Q: What does r2SCAN+rVV10 give for tricarbonyl(trimethylenemethane)ruthenium adsorbed on a full inhibitor layer of trimethoxy(propyl)silane (bound by Si(nPr)(OMe)3 → SiC6H15O3* + ½ H2; 1.4 per nm²), less one molecule per cell, on clean Co(0001) surface (slab cell with a surface area of 1.47 nm²)?
A: The shortest C–Co distance between the molecule and the surface (C in the molecule, Co in the surface) is 1.88 angstrom, the shortest Ru–Co distance between the molecule and the surface (Ru in the molecule, Co in the surface) is 2.37 angstrom, the precursor Ru height relative to the top of the undisturbed layer (highest heavy atom) is -2.0 angstrom and the net molecular charge in the adsorbed state (Bader partitioning) is -2.38 e.